Simulation summary

NiAs-type ScTe, (11$\bar{2}$0) plane strained biaxially by -1% by PBEsol (remark: doubtful) → average Fermi velocity 3.119 10⁵ m/s
ordered Si$_{0.75}$Sn$_{0.25}$ (space group Pm$\bar{3}$m) by vdW-DF3-opt1 → average Fermi velocity 10.04 10⁵ m/s
Zr$_{2}$MgAl (space group Cmmm), with the lattice vectors of Zr$_{2}$ZnAl by WC (remark: doubtful) → average Fermi velocity 3.236 10⁵ m/s
Ni$_{2}$AuIn (space group P4/mmm) by PBEsol (remark: doubtful) → average Fermi velocity 3.784 10⁵ m/s
FeSi (space group Pm-3m), +1% biaxial strain in the (001) plane by r²SCAN (remark: doubtful) → average Fermi velocity 1.564 10⁵ m/s
L12 Ni$_{3}$Ge (space group Pm$\bar{3}$m) by LDA+SOC → average Fermi velocity 1.411 10⁵ m/s
Pd$_{2}$PtSn (space group P4/mmm), (001) plane strained biaxially by -1.5% by MS-B86bl → average Fermi velocity 2.695 10⁵ m/s, E$_{strain}$ 7.338 meV atom⁻¹, mean in-plane normal stress in the tension-positive convention -4.626 GPa
MgY$_{2}$Rh (space group P4/mmm) by HISS (remark: doubtful) → average Fermi velocity 3.531 10⁵ m/s